DFT results

With HSEsol, we obtain for tetragonal BaMn2Ge2(100) surface (No. 139) (film 6.0 angstroms in thickness) a net magnetic moment of 1.24 μB/atom. With hybrid DFT (HSE06), we obtain for the (110) surface of Pb5S3Se2 (I4/mmm) (12.0 Å film) a surface energy of 0.12 J/m2. Calculations on a neutral Au-site vacancy (V_Au) (site 4 of 4) in trigonal Au4Ga3Sn3 (No. 156) (40-atom supercell, referenced to the pure elements) with DFT (r2SCAN) (remark: doubtful) yield a formation energy of 0.76 eV. Calculations on the (11-20) surface of BaLaPd2P2 (P-3m1) (10.5 Å film) with DFT (r2SCAN) yield a surface energy of 1.14 J/m2. Calculations on tetragonal BaIn3Bi(100) surface (No. 107) (film 9.8 angstroms in thickness) with DFT (LDA) (remark: doubtful: the cells may differ in a second way, such as a distortion that only some of them made, so their differences needn't come from the stated change) yield a density of states within about 0.2 eV of the Fermi level of 0.450 states/eV per atom. With DFT (r2SCAN), we obtain for monoclinic Mg3CdHgSeTe4 (No. 8) a bulk modulus of 40 GPa. Calculations on trigonal As2PS6 (No. 162) with r2SCAN+rVV10 (remark: doubtful: the cell and its end members may not have kept one structure) yield an energy of mixing from AsS2 and PS2 in the P-3m1 structure of -31.79 meV/atom. With hybrid DFT (HSE06), we obtain for a neutral Ga-site vacancy (V_Ga) in monoclinic Sr2AgGa (No. 11) (32-atom supercell) a density of states within about 0.4 eV of the Fermi level of 0.563 states/eV per atom. Calculations on tetragonal Sr2AlBiO6(100) surface (No. 87) (film 11.1 angstroms in thickness) with HISS yield a calculated smallest direct gap of 2.435 eV. Calculations on Ti3Fe5RuSi3 (Imm2) with BEEF-vdW yield a formation energy of -0.69 eV/atom. Calculations on orthorhombic NaCdVO4 (No. 63) with hybrid DFT (HSE06) yield a calculated widest gap near the Fermi level of 4.783 eV and a calculated gap between filled and empty levels of 4.783 eV. With hybrid DFT (HSE06), we obtain for monoclinic ordered Hf0.125Ti0.875N (No. 12) a density of states within about 0.4 eV of the Fermi level of 0.334 states/eV per atom.